Simulation summary

1. fcc rhodium (001) junction containing 3.5 oxygen atoms per square nanometre at the interface, listed from the bottom up, close-packed rows parallel: r2SCAN (remark: an idealized interface) ⟨q_Bader⟩ of interlayer O -0.78 e, closest O-Rh approach 1.94 Å